First-principles data

We ran r2SCAN on interstitial Ni in amorphous SiOCN containing 11% H (in charge state -1, E<sub>F</sub> = (E<sub>VBM</sub> + E<sub>CBM</sub>)/2, averaged over the most favourable site per cell) (remark: not checked against measurements; the glass is a bond-switching model) and found that its incorporation energy with respect to bulk Ni is 2.56 eV and its solution energy relative to an isolated Ni atom is -2.03 eV.

We ran PBEsol on the band of the symmetric C-H stretch of CH3 bonded to C (2 modes per cell) at the reacting site after the step O-H* + Ru(EtCp)(dmpd) → O-Ru(dmpd)* + EtCpH (dmpd = 2,4-dimethylpentadienyl) on α-cristobalite SiO2(101) with 4.9 single silanols per nm² (1.6 nm² cell) (remark: the product may have lower forms) and found that its average length of the stretching bonds is 1.104 angstrom.

We ran r2SCAN on a Ga vacancy near the interface of HfO2 on GaAs(110) (3.3 Å into the GaAs from interface 2, the lower (110) face of GaAs against HfO2, at a site bonded to 4 As) (remark: one site in one model; shallow levels aren't counted; the defect moves or rebonds away from this site) and found that its stable defect charge at E<sub>F</sub> − E<sub>V</sub> = 0, with E<sub>V</sub> that of GaAs is 1 e and its favored charge state under n-type-limit conditions, E<sub>F</sub> = E<sub>C</sub> of GaAs is -3 e.

We ran HSE06 on r2SCAN geometries on an O atom (bonded to 3 Ga; 3.74 Å from the defect) at interstitial H (charge +1; as a hydroxyl; nearest metals Ga at 2.4 Å, Ga at 2.4 Å, Ga at 2.5 Å, Ga at 2.9 Å and Zn at 3.1 Å) in amorphous Ga-Zn oxide (Ga:Zn = 5:1) (remark: such values missed their lab check; a learned potential made the glass) and found that its ¹⁷O C_Q is 6.23 MHz.

We ran DD-PBE0 on interstitial H in amorphous In-W oxide (In:W = 14:1) (156-atom sample no. 3, Fermi level at the conduction band minimum, against ½H2) (remark: a learned potential made the glass; not checked against measurements) and found that its defect formation energy at the lowest-energy site, q = +1 is -1.27 eV, its minimum formation energy across sites in the -1 charge state, excluding non-hydride configurations at -1 is 0.70 eV and its energy of formation at the most favourable site as a hydroxyl group with two neighbouring trapped electrons (charge -1) is 0.15 eV.

When Pt/Cu(100) (single adatom, 1.5% biaxial compression) is calculated with r2SCAN+rVV10, the shortest interatomic distance to Cu at the top of the lowest hopping barrier is 2.33 angstrom, the vertical distance above the clean surface's outermost atom at the saddle of the minimum-barrier hop is 1.80 angstrom, the Bader charge at the transition state of the lowest-barrier hop is -0.51 e and the abs(m<sub>s</sub>) of the adatom from Hirshfeld partitioning, saddle point of the lowest-barrier hop is 0.00 μ_B.

When interstitial W in monoclinic HfO2 in P21/c (charge +4, atom: O with 1 W at 2.17 Å, 3 Hf at 2.19 to 2.25 Å and 3 O at 2.41 to 2.63 Å, 2.2 Å from the defect) is calculated with HSE06 ΔSCF on r2SCAN geometries (remark: such values missed their lab check; the ground state's spin is unsure), the O 1s XPS chemical shift vs. the equivalent site in the defect-free crystal is 1.25 eV and the O 1s XPS chemical shift vs. the mean of all oxygen sites in the defect-free crystal is 1.51 eV.

We ran r2SCAN-D4/SMD//B3LYP-D4 on aqueous etching of the Si-Si bond of an edge SiF<sub>2</sub>-Si on a ten-atom silicon cage capped with H (a cluster model of a (100) silicon face) by neutral HF with H<sub>3</sub>O⁺ (3 extra explicit H2O, [preassociated etchant] = 1 M, associative mechanism) (remark: this method missed its lab check; B3LYP-D4 and ωB97M-V disagree, so the saddle may be misplaced) and found that its activation free energy at 25 °C (largest rise from the reactants or any earlier minimum) is 99.4 kJ mol⁻¹ and its log10(k<sub>Eyring</sub>/s⁻¹) per bond at 25 °C with 1 mol/L pre-associated etchant is -4.6.

We ran RPBE//rev-vdW-DF2 on the reaction N2H4* → NH2NH* + H* on Mo(110) precovered with 12.5 CO per nm² (1.12 nm² cell) (remark: the reactant is unbound in this method, so this means little) and found that its E<sub>a</sub> from the adsorbed reactant is 1.33 eV.

When the recoil ejection of SiI from the surface of Si(111), with one H on each top Si atom, then modified (H replaced by I: 0.9 per nm²) (kick along the outward normal to the group SiI as a whole, which has 3 Si-Si bonds to the surface and whose Si lies 2.49 Å below the highest atom, 1.15 nm² cell at 0 K, one trajectory after a recoil of 30.81 eV) is calculated with r2SCAN molecular dynamics, the potential energy change at 8.57 fs is 0.87 eV, the potential energy change at 17.36 fs is 2.73 eV, the potential energy change at 26.26 fs is 4.41 eV, the potential energy change at 35.29 fs is 5.54 eV, the potential energy change at 44.46 fs is 6.44 eV and the potential energy change at 53.79 fs is 7.36 eV.

We ran ωB97M-V//ωB97X-D3(BJ) on the gas-phase protolysis Cu(acac)2 + HN(CH3)2 → Cu(N(CH3)2)(acac) + Hacac (Hacac: acetylacetone (enol), acac: acetylacetonate) and found that its Eckart tunneling coefficient of the highest-lying transition state at 100 °C is 1, its Eckart tunneling coefficient of the highest-lying transition state at 200 °C is 1, its Eckart tunneling coefficient of the highest-lying transition state at 300 °C is 1 and its Eckart tunneling coefficient of the highest-lying transition state at 400 °C is 1.

When Ta on Hf's site next to interstitial O in HfZrO4 in Pc (polar orthorhombic phase, Hf and Zr in alternate (001) planes, charge +1, on the O site with 2 Zr at 2.04 to 2.16 Å and 1 Hf at 2.13 Å, atom: Zr with 8 O at 2.09 to 2.34 Å, 2.1 Å from the defect) is calculated with r2SCAN ΔSCF (remark: such values missed their lab check, which had only other elements), the ΔBE(Zr 3d) vs. defect-free bulk is 0.12 eV, the initial-state contribution to the Zr 3d core-level shift relative to the perfect crystal is 0.13 eV and the core-hole screening component of the zirconium 3d XPS chemical shift vs. the defect-free crystal is -0.01 eV.

We ran HISS on a native O interstitial in hexagonal La<sub>2</sub>O<sub>3</sub> in P-3m1, trigonal (M<sub>tot</sub> = 1 μ_B at q = +1, M<sub>tot</sub> = 0 μ_B at q = 0) (remark: one charge is never the lowest (negative U); the host itself traps this carrier about as well; this method missed its lab check) and found that its ε(+1/0) − E<sub>v</sub> is 0.93 eV and its donor ionization energy (+1/0) is 4.96 eV.

We ran RPBE//rev-vdW-DF2 on the reaction Ru(CH3NC(CH3)NCH2)(Me-amd)* → Ru(Me-amd)* + CH3NC(CH3)NCH2* on Al/Ru-terminated RuAl(110) (Me-amd: N,N'-dimethylacetamidinate) (remark: the barrier may be too low, as DFT didn't follow the whole path; the barrier may be far too high, as the path may not begin at the reactant's lowest pose) and found that its E<sub>a</sub> from the adsorbed reactant is 1.61 eV.

We ran rev-vdW-DF2 on the reaction Mo2N(s) + MoCl4(g) → 2 MoCl2(s) + MoN(s) (remark: this method missed its lab check, putting depositions too far uphill) and found that its reaction energy (electronic) is -2.56 eV, its reaction Gibbs energy at 200 °C with all gaseous species at partial pressures of 1 bar is -1.28 eV, its reaction Gibbs energy at 300 °C with all gaseous species at partial pressures of 1 bar is -1.04 eV and its reaction Gibbs energy at 400 °C with all gaseous species at partial pressures of 1 bar is -0.79 eV.

We ran HSE06-D3(BJ)//r2SCAN+rVV10 on the ligand transfer F* + AlCl(CH3)2 → CH3* + AlFCl(CH3), which hands CH3 to a top In atom (originally bonded to 3 O and 3 F; already with 1 CH3 in place of as many F) on F-terminated bixbyite In<sub>2</sub>O<sub>3</sub>(111) (3.4 F nm⁻²) (1.78 nm^2 surface supercell) (remark: not checked against measurements; the ligand ends on another atom) and found that its reaction energy at infinite separation of both reactants and products is -0.42 eV.